| Crystal | Space group | Method | Result |
|---|---|---|---|
| Y$_{3}$Cu$_{2}$ | P4/mbm, no. 127 | r²SCAN | per-atom electron population of the occupied Y(4d) states 2.1; centre of gravity of the occupied Y 4d states with respect to the Fermi energy -1.40 eV; per-atom electron population of the occupied Cu(3d) states 9.7; centre of gravity of the occupied Cu 3d states with respect to the Fermi energy -3.18 eV |
| YRuGa | Pnma, no. 62 | r²SCAN | per-atom electron population of the occupied Ga(4p) states 2.1; centre of gravity of the occupied Ga 4p states with respect to the Fermi energy -2.67 eV |
| Cr$_{3}$Co$_{3}$B$_{4}$ | Amm2, no. 38 | r²SCAN | per-atom electron population of the occupied Cr(3d) states 5.1; centre of gravity of the occupied Cr 3d states with respect to the Fermi energy -2.62 eV; per-atom electron population of the occupied Co(3d) states 7.8; centre of gravity of the occupied Co 3d states with respect to the Fermi energy -2.37 eV; per-atom electron population of the occupied B(2p) states 2.6; centre of gravity of the occupied B 2p states with respect to the Fermi energy -4.65 eV |
| tetragonal KN$_{3}$ | I4/mcm, no. 140 | r²SCAN | per-atom electron population of the occupied K(3p) states 6.0; DOS-weighted average of E − E$_{VBM}$ over occupied K 3p states -12.35 eV; per-atom electron population of the occupied N(2p) states 3.3; DOS-weighted average of E − E$_{VBM}$ over occupied N 2p states -4.07 eV |
| SrRhTeO$_{6}$ | P$\bar{3}$1c, no. 163 | r²SCAN | per-atom electron population of the occupied O(2p) states 5.0; DOS-weighted average of E − E$_{VBM}$ over occupied O 2p states -3.46 eV |
| Nb$_{5}$V$_{3}$S$_{20}$ | Cm, no. 8 | r2SCAN+rVV10 | per-atom electron population of the occupied Nb(4d) states 3.9; per-atom electron population of the occupied V(3d) states 3.7; centre of gravity of the occupied V 3d states with respect to the Fermi energy -2.34 eV; per-atom electron population of the occupied S(3p) states 4.3; centre of gravity of the occupied S 3p states with respect to the Fermi energy -3.93 eV |
| Ca2MgRh4Ge3 | P-4m2 | r²SCAN | per-atom electron population of the occupied Rh(4d) states 8.6; centre of gravity of the occupied Rh 4d states with respect to the Fermi energy -2.64 eV; per-atom electron population of the occupied Ge(4s) states 1.5; centre of gravity of the occupied Ge 4s states with respect to the Fermi energy -9.29 eV; per-atom electron population of the occupied Ge(4p) states 3.0; centre of gravity of the occupied Ge 4p states with respect to the Fermi energy -3.57 eV |
| sinkankasite MnAl(HPO$_{4}$)$_{2}$(OH)·6H$_{2}$O | - | r2SCAN+U+rVV10 | per-atom electron population of the occupied P(3p) states 1.1; DOS-weighted average of E − E$_{VBM}$ over occupied P 3p states -6.53 eV; per-atom electron population of the occupied O(2p) states 5.1; DOS-weighted average of E − E$_{VBM}$ over occupied O 2p states -4.53 eV |
| Rb2Tl2PbCl6 | C2/m | r2SCAN+rVV10 | per-atom electron population of the occupied Rb(4p) states 6.0; DOS-weighted average of E − E$_{VBM}$ over occupied Rb 4p states -9.40 eV; per-atom electron population of the occupied Tl(6s) states 1.9; DOS-weighted average of E − E$_{VBM}$ over occupied Tl 6s states -3.28 eV; per-atom electron population of the occupied Tl(6p) states 0.7; per-atom electron population of the occupied Pb(6s) states 2.0 |
| CoAg2Zn5 | I4/mmm | r²SCAN | per-atom electron population of the occupied Co(3d) states 8.0; centre of gravity of the occupied Co 3d states with respect to the Fermi energy -2.33 eV; per-atom electron population of the occupied Ag(4d) states 9.9; centre of gravity of the occupied Ag 4d states with respect to the Fermi energy -5.44 eV; per-atom electron population of the occupied Zn(3d) states 10; centre of gravity of the occupied Zn 3d states with respect to the Fermi energy -7.84 eV |
| Sc$_{3}$Ni$_{2}$Cu | P4/mmm, no. 123 | r²SCAN | per-atom electron population of the occupied Sc(3d) states 2.0; centre of gravity of the occupied Sc 3d states with respect to the Fermi energy -2.11 eV; per-atom electron population of the occupied Ni(3d) states 8.9; centre of gravity of the occupied Ni 3d states with respect to the Fermi energy -2.13 eV; per-atom electron population of the occupied Cu(3d) states 9.7; centre of gravity of the occupied Cu 3d states with respect to the Fermi energy -3.31 eV |
| Cr$_{3}$NiB$_{2}$ | Fmm2, no. 42 | r²SCAN | per-atom electron population of the occupied Cr(3d) states 5.1; centre of gravity of the occupied Cr 3d states with respect to the Fermi energy -2.52 eV; per-atom electron population of the occupied Ni(3d) states 8.7; centre of gravity of the occupied Ni 3d states with respect to the Fermi energy -2.85 eV; per-atom electron population of the occupied B(2p) states 2.6; centre of gravity of the occupied B 2p states with respect to the Fermi energy -4.71 eV |
| RbZn$_{2}$InBr$_{6}$ | C2/c, no. 15 | r2SCAN+rVV10 | per-atom electron population of the occupied Rb(4p) states 6.0; DOS-weighted average of E − E$_{VBM}$ over occupied Rb 4p states -9.91 eV; per-atom electron population of the occupied Zn(3d) states 10; DOS-weighted average of E − E$_{VBM}$ over occupied Zn 3d states -6.12 eV; per-atom electron population of the occupied In(5s) states 1.9; DOS-weighted average of E − E$_{VBM}$ over occupied In 5s states -2.09 eV |
| VNi15Sb4 | P4/mmm | r²SCAN | per-atom electron population of the occupied V(3d) states 3.9; centre of gravity of the occupied V 3d states with respect to the Fermi energy -2.96 eV; per-atom electron population of the occupied Ni(3d) states 8.9; centre of gravity of the occupied Ni 3d states with respect to the Fermi energy -2.16 eV; per-atom electron population of the occupied Sb(5s) states 1.6; centre of gravity of the occupied Sb 5s states with respect to the Fermi energy -11.12 eV |
| Na2PtRh2O6 | C2/m | r²SCAN | per-atom electron population of the occupied Pt(5d) states 7.7; DOS-weighted average of E − E$_{VBM}$ over occupied Pt 5d states -4.20 eV; per-atom electron population of the occupied Rh(4d) states 7.3; DOS-weighted average of E − E$_{VBM}$ over occupied Rh 4d states -2.25 eV; per-atom electron population of the occupied O(2p) states 4.9; DOS-weighted average of E − E$_{VBM}$ over occupied O 2p states -4.44 eV |
| Ca$_{2}$Rh$_{3}$IrGe$_{4}$ | P$\bar{4}$m2, no. 115 | r²SCAN | per-atom electron population of the occupied Ge(4p) states 3.0; centre of gravity of the occupied Ge 4p states with respect to the Fermi energy -3.84 eV |